Formula	System	Functional	Shortest bond from adsorbate H to surface Ir [Å]	H-H bond length within the adsorbate [Å]
H2 on Si-terminated IrSi(011) (cell axes b < a < c) pre-covered with 8.9 Cl/nm²	simulation cell of 1.57 nm² in the surface plane	rev-vdW-DF2	1.81	0.87